Computed values

r2SCAN on r2SCAN+rVV10 geometries run on CaMgSi2O6 glass, reaction Mg-O + HF → Mg-F + H-O of one molecule with one Mg-O bond, minimum from a search over such bonds (remark: the same calculation in r2SCAN+rVV10 missed its lab check on reaction energies; a learned potential made the glass; the search is unsure in glasses with a metal; the attacked bond doesn't fully break) finished: reaction energy relative to the gas-phase molecule and the pristine glass (negative = exothermic) = -1.71 eV
r²SCAN run on alpha-Al2O3, nearest-neighbor Si_Al–O_i pair, charge -3, C1 symmetry, local vibrational mode: the only one found about its light atoms, mostly of atoms other than the defect's Si and O (remark: its lab check passed, but had no case like this; may depend on the cell's size and k-points) finished: harmonic wavenumber = 957 1/cm, ω_harm (¹⁶O→¹⁸O at defect O) = 953 1/cm, harmonic vibrational frequency with ¹⁸O substituted for ¹⁶O at an O site 1.78 Å from the defect Si atom = 931 1/cm
PBEsol + defect scattering theory run on Al3Sc (Pm-3m), interstitial N next to a vacancy of Sc (remark: not checked against measurements) finished: residual resistivity per atomic percent in the dilute limit = 24.0 μΩ cm per at.%
DD-r2SCAN run on BN (F-43m, cubic), Ti_B defect, overall spin moment 0 μB when the defect charge is +1, 1 μB when it is 0 (remark: such values missed their lab check) finished: vertical emission energy for recombination of a conduction band electron with the defect in charge state +1 = 2.54 eV, vertical optical transition energy for electron ionization at q = 0 = 3.64 eV, vertical photoluminescence energy for hole capture at charge 0 = 3.04 eV, vertical hole photoionization energy of the defect in charge state +1 = 4.14 eV
HSE06 on r2SCAN geometries run on a-In-Ga-O (cation ratio In:Ga = 3:1), O atom (bonded to 4 In at 2.05 to 2.51 Å), quenched sample no. 7, free of defects (remark: such values missed their lab check; a learned potential made the glass) finished: C_Q (e²qQ/h) of ¹⁷O = -1.76 MHz
ωB97M-V/SMD//B3LYP-D4 run on HCl-induced splitting of Ge(OH)-OGeOH (GeO model cluster) at its Ge–O bond under aqueous conditions, 1 M pre-complexed etchant, +3 explicit H2O, associative route (remark: this method missed its lab check) finished: gas-phase electronic contribution to the activation free energy at 25 °C = 57.1 kJ mol⁻¹, contribution of implicit solvation to the free energy of activation at 25 °C = -21.0 kJ mol⁻¹, ΔZPE‡ at 25 °C = -13.7 kJ mol⁻¹, thermal enthalpy contribution to the Gibbs free energy of activation at 25 °C = -0.5 kJ mol⁻¹, entropic component of the activation free energy (−TΔS, 25 °C) = 0.4 kJ mol⁻¹
ωB97M-V/C-PCM//B3LYP-D4 run on aqueous cleavage of the Sn-O bond of Sn(OH)3-OSn(OH)2CH3 (a cluster model of a tin-oxo resist) by H2O2 (keeping its O-O bond), extra explicit waters: 3, etchant: 1 M, path: new group binds to the metal first (remark: this method missed its lab check; includes the metal's uptake of water; the metal may hold too few waters; forms with a further bridge, which can be much lower, were left out) finished: free energy of the pre-reaction complex with respect to the isolated reactants at 25 °C = -56.7 kJ mol⁻¹, G(TS1) − G(separated reactants) for Sn–O formation at 25 °C = -33.3 kJ mol⁻¹, ΔG for forming the first intermediate, with the bond unbroken and a new non-water ligand on the metal, from the separate reactants at 25 °C = -57.1 kJ mol⁻¹, Gibbs energy of the 2nd intermediate with respect to the infinitely separated reactants at 25 °C (bond retained, new group other than water coordinated to the metal) = -47.9 kJ mol⁻¹, Gibbs energy ΔG of the Sn–O bond-breaking transition state TS3 at 25 °C referenced to infinitely separated reactants = -12.8 kJ mol⁻¹, ΔG(separated reactants → product complex) at 25 °C = -30.2 kJ mol⁻¹
DD-r2SCAN run on GaInO4Zn (P2/m, monoclinic), nearest-neighbor Al_Ga–O_i pair, cation-ordered structure, total magnetic moment 1 μB for q = +1 and 0 μB for q = 0 (remark: from an extrapolated curve; such values missed their lab check) finished: Franck–Condon energy EFC in final charge state +1, from the ground-state geometry of initial charge state 0 = 1.34 eV, Huang-Rhys parameter for charge state +1, from the relaxed geometry of charge state 0 = 37
rev-vdW-DF2 run on Rh(100) with adsorbed Rh(CH2CHCH2)(CO) finished: shortest Rh-Rh bond length at the adsorbate/surface interface = 2.56 Å, minimum bond length from adsorbed-species carbon to surface rhodium = 2.03 Å, longest carbon-carbon bond length in the adsorbate = 1.47 Å, longest rhodium-carbon bond length in the adsorbate = 2.29 Å, rhodium–hydrogen bond length in the adsorbate = 1.94 Å, carbon–hydrogen bond length in the adsorbate = 1.15 Å
ωB97M-V/SMD//B3LYP-D4 run on Zr(OH)3-NH2 cluster (model of an oxidised zirconium nitride surface) at the second transition state of aqueous Zr-N cleavage by HCl, 3 further explicit waters, etchant at 1 mol/L, its parts already together, a path on which the metal first binds the new group; at this point: Zr-O forms and Zr-N breaks finished: Wiberg bond order between the central Zr and the leaving N = 0.12, intrinsic atomic orbital partial charge on the central zirconium atom = 1.62 e, q_IAO(leaving N) = -0.84 e, bond order (Wiberg) of the nascent Zr–O bond = 0.27
harmonic transition-state theory on r2SCAN+rVV10//rev-vdW-DF2 run on the reaction CH3OH* → CH3O* + H* on Ir(111) precovered with 3.9 CO per nm², 1.03 nm² cell (remark: the same calculation in rev-vdW-DF2 missed its lab check on clean surfaces' barriers) finished: log10 of the forward rate constant in s⁻¹ at 200 °C = 6.1, log10 of the forward rate constant in s⁻¹ at 300 °C = 7.2, log10 of the forward rate constant in s⁻¹ at 400 °C = 8.0, log₁₀(k_−1/s⁻¹), reverse step, per site with θ = 1 for each reacting adsorbate, T = 300 °C = 8.8
HSE run on HfZrO4 (Pc), F on O's site next to F on O's site, polar orthorhombic phase, Hf and Zr in alternate (001) planes, charge -1, spin 1/2, on the O site with 1 Hf and 2 Zr at a mean 2.11 Å and the O site with 1 Hf and 2 Zr at a mean 2.11 Å, about C1 symmetry, nucleus: O with 2 Hf at 2.04 to 2.07 Å and 2 Zr at 2.18 to 2.83 Å, 2.18 Å from the atom with the most spin (remark: this charge is never the stable one) finished: isotropic ¹⁷O HFCC = -6.41 MHz, ¹⁷O dipolar hyperfine coupling T (A∥ = a_iso + 2T) = -5.71 MHz, quadrupolar coupling constant χ of oxygen-17 = 1.71 MHz, ηQ = 0.36, atomic spin population (Voronoi partitioning) = 0.070 electrons, spin-up minus spin-down s occupation in the atom's PAW sphere = 0.001 electrons
ωB97M-V//r2SCAN+rVV10 with a CCSD(T) cluster correction run on α-cristobalite SiO2(101) with 4.9 Q3 silanols (single Si-OH) per nm², reaction O-AlMeCl* + OH → O-AlCl(OH)* + Me (ligand's substitution by a radical; following O-H* + AlMe2Cl → O-AlMeCl* + CH4; the grafted Al is bonded to one O and one OH of the surface), 1.63 nm² supercell (remark: not checked against measurements; the surface has already gained unpaired spins) finished: ΔE_ads before reaction (negative if bound) = -1.46 eV
r²SCAN run on amorphous In-Ga-Zn-O (In:Ga:Zn = 3:1:1), O atom (bonded to 3 In; 3.43 Å from the defect) at interstitial H (charge -1; as a hydroxyl; nearest metals Zn at 2.3 Å, In at 2.5 Å, Zn at 2.5 Å, In at 2.7 Å and In at 3.0 Å) (remark: not checked against measurements; a learned potential made the glass; metals trap two of the electrons, and in HSE06 such forms are almost never as stable as charge +1; without the cell's charged background, about 0.2 eV higher per unit of positive charge; with the core hole its sign may differ) finished: O 1s XPS binding energy shift (initial-state approximation) referenced to the mean of all O sites in the defect-free film = -0.24 eV, initial-state O 1s core-level shift (CLS) from the same atom's binding energy in the pristine structure = -0.23 eV
ωB97M-V/SMD//B3LYP-D4 run on aqueous cleavage of the Si-Ge bond of Si(OH)-Ge at a corner of a ten-atom cage cut from silicon and capped with H, as on a (111) face, with Si elsewhere (a cluster model of SiGe) by water, in neat water with 3 additional explicit waters, direct route without adduct formation (remark: this method missed its lab check; ωB97M-V's barriers for Ge and SiGe are far above those from measured etch rates) finished: free energy of activation ΔG_act (25 °C, max. rise from reactants or any prior minimum) = 75.1 kJ mol⁻¹, log₁₀(k_TST/s⁻¹) per bond (pure H₂O, 25 °C) = -0.4
PBEsol ΔSCF on r2SCAN+rVV10 geometries run on hydroxylated hexagonal La2O3(0001) (10.0 OH/nm²), surface O atom (bonded to 2 H and 2 La; donating an H bond to O; 0.2 Å below the adsorbate-free surface's top heavy atom) beside reacted Cl2 (split into 2 × Cl (on La)), adsorption density 0.83 nm⁻² (remark: its lab check passed, but had no case like this; one of several forms of this termination; the surface is metastable, as it has a lower form; the substrate's O line converged slowly; other products may be lower; a little less sure, as it converged slowly) finished: O 1s chemical shift referenced to the substrate's own O 1s line = 4.48 eV
harmonic transition-state theory on rev-vdW-DF2 run on SiH(CH3)3* → Si(CH3)3* + H* on Mo(110) precovered with 10.7 Si/nm², supercell area of 1.12 nm² (remark: this method missed its lab check on clean surfaces' barriers; may be too fast, as any rise to the separated fragments isn't counted) finished: log10 of the forward rate constant in s⁻¹ at 200 °C = 10.7, log10 of the forward rate constant in s⁻¹ at 300 °C = 10.9, log10 of the forward rate constant in s⁻¹ at 400 °C = 11.1, log10 of the reactive uptake coefficient per gas-surface collision at T = 300 °C = -1.0
r2SCAN+rVV10 run on Hf2Si2O5N2 glass, reaction Hf-O + H2 → Hf-H + H-O of one molecule with one Hf-O bond, at one 2.11 Å bond picked as typical, with the attacked Hf bonded to 4 O and 2 N, and the leaving O to 1 Si and 2 Hf at angles of 97° and 100° to the bond, in the product (remark: a learned potential made the glass; other bonds change too; the search may have missed a lower form) finished: Hf–O distance for the scissile bond (attacked to departing atom) = 3.32 Å, distance between the attacked Hf and the attacking H of the molecule = 1.90 Å, attacking hydrogen–transferred hydrogen separation = 1.82 Å, O···H distance (leaving atom to transferred atom) = 0.99 Å
r2SCAN with half a core hole run on a-In-Zn-O (cation ratio In:Zn = 2:1), O atom (neighbours In at 2.12 Å (which has 5 O), In at 2.18 Å (6 O), In at 2.22 Å (5 O), In at 2.23 Å (6 O); 2.38 Å from the defect) at an O vacancy (charge +2; the missing O was bonded to 3 In and 1 Zn; nearest metals Zn at 1.9 Å, In at 2.1 Å, In at 2.4 Å, In at 2.9 Å and In at 3.3 Å), spectrum broadened by 1 eV, photon energies calibrated using the experimental ZnO peak (remark: such values missed their lab check; a learned potential made the glass; includes a lasting rearrangement of the glass) finished: onset energy of the oxygen K-edge NEXAFS spectrum at the 0.25 Mb level = 531.29 eV, centre of gravity of the oxygen K-edge X-ray absorption spectrum over 528–548 eV = 538.31 eV, photon energy of the 1st of 2 absorption maxima at the oxygen K edge = 533.4 eV, position of the 2nd of 2 oxygen K-edge absorption peaks = 538.8 eV
RPBE//r2SCAN+rVV10 run on hydroxylated bixbyite In2O3(111) facet with bridging OH groups at a density of 3.4 per square nanometre, reaction O-H* + SiH2Cl2 → O-SiH2Cl* + HCl (first ligand exchange), cell area 1.78 nm² (remark: not checked against measurements) finished: reaction energy from separated reactants to separated products at the most favorable site found = -0.09 eV
HSE06 on r2SCAN geometries run on a-In-Zn-O (cation ratio In:Zn = 1:5), O atom (bonded to 1 In and 3 Zn; 3.07 Å from the defect) at an O vacancy holding one H (charge +1; as H on metal; the missing O was bonded to 4 Zn; nearest metals Zn at 1.9 Å, Zn at 2.0 Å, Zn at 2.2 Å, Zn at 2.3 Å and Zn at 2.7 Å) (remark: such values missed their lab check; a learned potential made the glass) finished: C_Q (e²qQ/h) of ¹⁷O = 1.19 MHz
transition-state theory on r2SCAN+rVV10 with PBEsol's prefactor run on isolated Y adatom on Ti(0001) (remark: this method missed its lab check on barriers; only a scale, as the barrier is under 3 kT) finished: site-to-site jump frequency per path along the easiest direction at 25 °C = 6.4e+10 s⁻¹, site-to-site jump frequency per path along the easiest direction at 100 °C = 1.1e+11 s⁻¹, site-to-site jump frequency per path along the easiest direction at 250 °C = 2.1e+11 s⁻¹, site-to-site jump frequency per path along the easiest direction at 400 °C = 3e+11 s⁻¹
r2SCAN+rVV10 run on clean diamond(100) in the symmetric-dimer (2×1) structure, surface C atom (bonded to H and 3 C; 0.1 Å above the adsorbate-free surface's top heavy atom) beside reacted EtSH (split into C2H5S (on C) and H (on C)), adsorption density 0.99 nm⁻² (remark: other products may be lower) finished: internuclear distance of the carbon-hydrogen bond = 1.09 Å, lower end of the C–C bond-length range = 1.53 Å, largest bonded C–C distance = 1.63 Å
ωB97X-D3(BJ) run on the gas-phase ligand exchange WBr5 + SiCl4 → WBr4Cl + SiBrCl3 finished: reacting W-Br bond length in reactant 1 = 2.39 Å, first-reactant Mayer bond order for the W–Br bond that undergoes reaction = 1.20, Hirshfeld partial charge on the W atom of the first reactant = 0.39 e, R_Si–Cl (reacting bond in reactant 2) = 2.02 Å, Si-Cl Mayer BO (reacting bond, reactant 2) = 1.25, Hirshfeld partial charge on the Si atom of the second reactant = 0.34 e
r2SCAN+rVV10//rev-vdW-DF2 run on the reaction Si3H8* → SiH3SiHSiH3* + H* on Si-terminated C54-TiSi2(111) precovered with 5.9 I per nm², 1.36 nm² cell (remark: the same calculation in rev-vdW-DF2 missed its lab check on clean surfaces' barriers; the layer has a lower arrangement that the search missed) finished: TS energy vs. gas-phase reactant = 0.81 eV
DFT-LDA run on polar orthorhombic (Pca21) HfO2 with Sc on 12.5% of the cation sites and W on 6.25% of the cation sites, stress-free, one quasi-random Hf26Sc4W2O64 cell (remark: not checked against measurements) finished: mean electronic dielectric constant = 5.36
DD-PBE0 on HSE06 geometries run on rutile O2Sn, Cd_Sn defect, charge -1, spin 1/2, about C2h symmetry, nucleus: Sn with 6 O at 2.06 to 2.07 Å, 4.21 Å from the atom with the most spin, mean of 4 alike (remark: the isotropic part lacks core polarization) finished: a_iso(¹¹⁹Sn) = 17.5 MHz, axial component b of the tin-119 hyperfine tensor (A∥ = A_iso + 2b) = 0.21 MHz
transition-state theory on rev-vdW-DF2 with r2SCAN+rVV10's prefactor run on Mn/1T-ZrS2 monolayer (single adatom) (remark: the same calculation in r2SCAN+rVV10 missed its lab check on barriers; a closer site of lower spin may have been missed) finished: site-to-site jump frequency per path along the easiest direction at 25 °C = 1.1 s⁻¹, site-to-site jump frequency per path along the easiest direction at 100 °C = 360 s⁻¹, site-to-site jump frequency per path along the easiest direction at 250 °C = 280000 s⁻¹, site-to-site jump frequency per path along the easiest direction at 400 °C = 1.1e+07 s⁻¹
r2SCAN with half a core hole run on a-Ga-Zn-O (cation ratio Ga:Zn = 1:2), O atom (neighbours Zn at 1.97 Å (which has 4 O), Zn at 1.97 Å (4 O), Zn at 1.98 Å (4 O), Zn at 2.25 Å (4 O); 2.31 Å from the defect) at an O vacancy (charge 0; the missing O was bonded to 4 Zn; nearest metals Zn at 1.7 Å, Zn at 1.8 Å, Zn at 2.0 Å, Zn at 3.1 Å and Zn at 3.3 Å) (remark: such values missed their lab check; a learned potential made the glass) finished: O K-edge XAS onset shift vs. the same atom in the defect-free structure = -0.17 eV, shift in the center of gravity of the O K-edge absorption relative to the same atom without the defect = -0.28 eV
HSE run on near-interface W_Zn plus H in an a-HfO2/a-InGaZn4O7 stack, 2.7 Å deep in a-InGaZn4O7, measured from interface 1 (remark: one site in one model; this method missed its lab check) finished: isotropic HFCC (183W) of the atom with the largest spin population, charge state +2 = -100.3 MHz
HSE06-D3(BJ)//r2SCAN+rVV10 run on H-terminated Si(100)-(2×1) with one H per dimer atom, reaction Si-H* + TaF5 → Si-TaF4* + HF (ligand exchange on a hydrogen-ended surface), cell area 1.18 nm² (remark: its k-points omit Γ, so the gap may be too wide) finished: theoretical band gap of the thin slab before the reaction step (surface states included) = 2.12 eV, energy of the slab's highest occupied state with respect to vacuum prior to reaction = -5.50 eV, energy of the slab's lowest unoccupied state relative to the vacuum level before reaction = -3.38 eV, theoretical thin-slab Eg at the TS including surface states = 2.09 eV, theoretical E_gap (thin slab, incl. surface states, after reaction, any gas product removed) = 2.11 eV, slab HOMO energy vs. vacuum after reaction (any gas-phase product removed) = -5.69 eV
HSE run on β-Ga2O3 (C2/m), interstitial Al, charge +3 finished: on-site IFC of Al (softest axis) = 18.5 eV/Å², intermediate principal value of the onsite force-constant tensor Φii of the aluminum atom = 22.6 eV/Å², on-site IFC of Al (stiffest axis) = 24.3 eV/Å²